First-principles data

[HSE] Cs2TeI4 in I4/mmm, Sb substituting for Te, 1 in 4: computed widest gap near the Fermi level = 1.882 eV, computed gap between filled and empty levels = 1.882 eV, net spin moment of the cell = 1 μB, largest spin moment on one atom = 0.566 μB
[WC] alpha-NaVO3 in C2/c, (110) surface, 13.8 Å film: electron affinity = 3.81 eV
[r²SCAN] tetragonal Sc3SiN in P4/mbm, No. 127, (100) slab, 9.1 Å film: density of states within about 0.2 eV of the Fermi level = 0.839 states/eV per atom
[MGGAC] orthorhombic Ti3HfSi4 in Pmc21, No. 26, neutral vacant hafnium site (VHf), 32-atom cell: density of states within about 0.4 eV of the Fermi level = 0.447 states/eV per atom